Calculated properties

| crystal | symmetry | theory | calculated band gap [eV] |
|---|---|---|---|
| orthorhombic In₂AgAuNi₂ | Amm2 | revTPSS | 0.00 |